Simulation summary

At the DFT-r2SCAN level, the C interstitial near the SiO₂/4H-SiC(112̄0) interface (in SiO₂ (amorphous), d = 0.9 Å from interface 1, bonded neighbours 1 C + 2 Si and 1 C + 2 Si in charge states +2 and -2, respectively) (remark: one site in one model; includes a wider rearrangement of the stack; the defect moves or rebonds away from this site; not converged with the cell's size; the same calculation in HSE06 missed its lab check) shows a disproportionation energy U_eff for 2 D^q → D^(q+1) + D^(q−1), q = -1 of 0.65 eV.

According to HSE06 (relaxed in HSE06), N_O in a-InGaZnO₄ (O site with initial bond lengths O–Ga = 1.88 and 1.96 Å, O–Zn = 2.08 Å, O–In = 2.28 Å) (remark: a learned potential made the glass; not checked against measurements, and a related check on crystals missed; one site in one model) has a U_eff of -0.74 eV.